Simulation summary

formula  symmetry  system  expt.  method  work function [eV]
tetragonal TiMo5  P4/mmm  (101) face, 12.0 Å thick film  -  LDA  4.14
tetragonal Ti4NbN5  I4/m  (100) face, 6.8 Å thick film  -  PBE  2.99
orthorhombic PdPt5Ge3  Amm2  (010) face, 17.6 Å thick film  -  LDA  5.41
WC-type niobium(III) nitride  P-6m2  (11-20) face, 8.8 Å thick film  NbN (phase not stated): work function = 3.92 eV  LDA  4.33